Computed values

4H-SiC (space group #186), S–vacancy complex (S_C–V_C), 4H polytype, charge state +2, at the C site with 4 Si neighbors at 1.89 Å and the C site with 4 Si neighbors at 1.88–1.90 Å
functional: r²SCAN
remark: such values missed their lab check; the frozen core may make Si's shifts 10 to 20% too large
initial-state Si 2p binding-energy shift from the perfect crystal (one atom 1.4 Å from the defect's centre): 1.26 eV
initial-state Si 2p binding-energy shift from the perfect crystal (mean over 2 atoms 2.4 Å from the defect's centre, the lower in value of 2 sorts there): 1.04 eV
initial-state Si 2p binding-energy shift from the perfect crystal (one atom 2.4 Å from the defect's centre, the higher in value of 2 sorts there): 1.32 eV
initial-state Si 2p binding-energy shift from the perfect crystal (one atom 3.2 Å from the defect's centre): 0.64 eV
initial-state Si 2p binding-energy shift from the perfect crystal (mean over 2 atoms 3.3 Å from the defect's centre): 1.29 eV